Simulation summary

## transition state for anionic OH⁻ cleavage of the Ga-O bond in the Ga₂O₃ model cluster GaCl₂(H₂O)-OGa(OH)₂(H₂O), in aqueous solution, 3 further explicit waters, etchant at 1 mol/L, hydrolysis; at this point: Ga-O breaks
ωB97M-V/SMD//B3LYP-D4 results
Wiberg bond order between the central Ga and the leaving O: 0.16
q_IAO(central Ga): 1.03 e
charge of the departing O atom in the intrinsic atomic orbital basis: -0.86 e